incorporated water (one molecule, as H2O or two hydroxyls) in low-density InGaZnO₄ glass (ρ = 5.24 g·cm⁻³), at a site beside a void where it rests at charge 0 as two hydroxyls, with O bonded to Zn at 2.04 Å, In at 2.21 Å, Zn at 2.27 Å, and O bonded to Zn at 1.98 Å, In at 2.15 Å, Fermi level at the conduction band minimum, against water vapour by HSE06 (relaxed in HSE06) (remark: a learned potential made the glass; not checked against measurements, and a related check on crystals missed; without dispersion; one site in one model) → E^f (q = 0) -1.22 eV